Within HSE (33% exact exchange) defect energies in mass action, SnS co-doped with 10^19.42 cm⁻³ Na and 10^20.7 cm⁻³ Ge and grown at 200 °C with an anion share of 1 (remark: in holes, at the solubility limit) is found to have a log10 of the doping limit per cm³ of 17.53. MoN on nitride planes Al·Al·Al·Al·Al·Al·Al·Al·Al·Al·Al·Al·Ga on GaN at +0% strain, In in channel plane 2 was studied in our DFT code (PBE) (remark: planes in order from the GaN), where its sheet density equals 37.5 10¹²/cm², its mean barrier height equals 1.49 eV, its least buckling of a nitride plane equals 0.57 Å, its depth of the electron gas equals 3.69 Å and its subband splitting equals 0.868 eV. Within PBE, hexagonal LaRh (P6_3/mmc, No. 194) is found to have a formation energy of -0.74 eV/atom. Experimentally, LaRh (Cmcm) has a formation enthalpy of -113 kJ/mol (298 K, high temperature calorimetry). BaNiPoO6 (P312) was studied in r²SCAN+rVV10, where its volume equals 14.9 Å³/atom. Within r²SCAN, orthorhombic RaNi12B6 (111) (Cmc2_1, No. 36) (nonmagnetic calculation) is found to have a surface energy of 1.91 J/m2. ZrBr (R-3m) was studied in rev-vdW-DF2, where its formation energy equals -1.04 eV/atom. Within r²SCAN, orthorhombic Pb3Ta2Nb2O13 (Pmma, No. 51) is found to have a calculated least direct gap of 2.87 eV. Interstitial H in Lu3NiGa (C2/m) was studied in r²SCAN, where its binding energy of one added H atom equals 1.07 eV, its volume that one added H atom takes up equals 1.3 Å³ and its change of the cell's net moment with one H atom added equals -0.91 μB. Within PBEsol, tetragonal HfSiAs (P4/nmm, No. 129) is found to have a formation energy of -0.78 eV/atom. Within golden rule with model ε(q) on k·p from HSE with spin-orbit coupling, exact exchange interpolated by composition, Ga3InAs4 (ε = +1.35%) is found to have a log10 of the direct hole Auger coefficient Cp of -28.12 cm⁶/s. Within our DFT code (PBEsol), SiC: 4H-SiC with 2 N and 1 O added, and 1 C and 1 Si removed, in charge state −1, structure 1890c1 is found to have an energy from the start of 0.42 eV. Within VASP (PBEsol with hybrid band edges), ZnTe:P (N_P = 10^20.7 cm⁻³, T_growth = 1000 °C, anion share = 1) is found to have a log10 of the holes per cm³ of 19.79, a log10 of the compensating charge per cm³ of 20.34, a log10 of the solubility per cm³ of 18.68 and a supersaturation of 0.758 eV. Within r²SCAN, orthorhombic La2Al2O5(OH) (Fmm2, No. 42) (nonmagnetic calculation) is found to have a density of 6.27 g/cm³, a cohesive energy of 6.09 eV/atom and a states at Fermi level of 0.162 per eV per atom. AsOCl (P4/nmm) was studied in r²SCAN+D4, where its formation energy equals -0.84 eV/atom. H|Si4Ge1Si1|F with 6×10¹² holes per cm² was studied in VASP (PBE, rigid bands), where its Stark shift of the gap equals -175 meV. Within PBE, the (11-20) surface of ThRh2 (P63/mmc) is found to have a work function of 3.56 eV. Rb2ScInO4 (C2/m) was studied in r²SCAN, where its formation energy equals -2.31 eV/atom. NiAs-type nickel bismuthide (21-30) (P6_3/mmc, No. 194) was studied in RPBE, where its adsorption energy of H by RPBE equals -0.35 eV, its adsorption energy of CH3 by RPBE equals 0.87 eV and its adsorption energy of H less that of CH3 by RPBE equals -1.21 eV. Within our DFT code (PBEsol), HfO2 in the polar orthorhombic phase after addition of 1 C and 1 Zr and removal of 1 Hf and 2 O (q = +2, structure 65565a) is found to have an energy from the start of -0.07 eV. trigonal Pt2In3 (P-3m1, No. 164) was studied in PBE, where its formation energy equals -0.47 eV/atom. Within r²SCAN+rVV10, tetragonal SrPbF4 (P4/nmm, No. 129) is found to have a density of 6.22 g/cm³, an energy above competing phases of 7 meV/atom and a cohesive energy of 4.86 eV/atom. tetragonal RaAgAs (P4/nmm, No. 129) was studied in r²SCAN+rVV10, where its calculated band gap equals 0.00 eV. Within r²SCAN, rhombohedral CaPb(BO3)2 (R-3, No. 148) is found to have an electron effective mass of 1.00 m_e. SnO, doped with 10^19.6 cm⁻³ Li, grown at 700 °C with anion share 1 was studied in our DFT code (r²SCAN), where its log10 of the holes per cm³ equals 19.62 and its supersaturation equals -0.204 eV.